According to r2SCAN+rVV10, Al2GeTe (I-42d) has a static permittivity of 12.3.
According to r2SCAN+rVV10, AgIn5Te8 (P-42m) has a static permittivity of 12.5.
At the DFT (r2SCAN) level, lead orthogermanate (P4_2/mbc) shows a static permittivity of 14.7.
At the HSEsol level, ordered In0.75Ga0.25Sb (P-43m) shows a static permittivity of 15.8.
At the r2SCANh level, BEL (C2/c) shows a static permittivity of 35.3. When it is measured, the static permittivity is 25.
According to DFT (r2SCAN), K2SbO2(PO4) (Pnma) has a static permittivity of 8.0.
At the DFT (r2SCAN) level, Mg6SiO8 (Fm-3m) shows a static permittivity of 8.3.
According to DFT (r2SCAN), Rb2Zn2O3 (C2/m) has a static permittivity of 10.7.